{"compound": "LaIrZn", "space_group": "P-62m", "method": "HSE06", "remark": "doubtful: it includes the strain energy of another functional's geometry", "E_f [eV atom⁻¹]": -0.68}
{"compound": "Ca₄PdSe₆", "space_group": "R-3c, rhombohedral", "method": "mBJ", "hole eff. mass (directional harmonic avg.) [m₀]": 0.381}